We ran GGA-PBEsol on CrSi2 (P6422) (+2.4% uniaxial strain along [0001]) and found that its lowest zone-center optical phonon frequency (negative if imaginary) is 203.4 cm⁻¹.

We ran GGA-PBEsol on SnGe$_{2}$O$_{6}$ (C2/c, monoclinic) (+1% (001) biaxial strain) and found that its lowest zone-center optical phonon frequency (negative if imaginary) is 57.40 cm⁻¹.

When BaSnS3 (P3m1) is calculated with optB88-vdW, the lowest zone-center optical phonon frequency (negative if imaginary) is 38.31 cm⁻¹.

We ran MEAM (force field) on L12 TiPt$_{3}$ (Pm-3m, cubic) (-2.4% (001) biaxial strain) and found that its lowest zone-center optical phonon frequency (negative if imaginary) is 122.5 cm⁻¹.